Computed values

DD-r2SCAN gives a missing indium atom in zinc-blende InP (μ_tot(q = 0) = 1 μB, μ_tot(q = -1) = 2 μB, q = 0 in a metastable atomic configuration) (remark: the same atoms are lower as another defect; may be a broken-symmetry spin state; the spin is unsure) a configuration coordinate displacement ΔQ for the 0/-1 transition of 4.80 amu^½ Å and a largest atomic displacement between the 0 and -1 charge states of 0.46 Å.
hybrid DFT (HSE06) predicts that a Si dangling bond (backed by three O) near the interface of SiO2 on Si(001) under 1.5% biaxial compression (3.3 Å into the amorphous SiO2 from interface 2) (remark: one site in one model; one charge is only metastable; this method missed its lab check) has a configuration coordinate displacement ΔQ for the +1/0 transition of 3.1 amu^½ Å.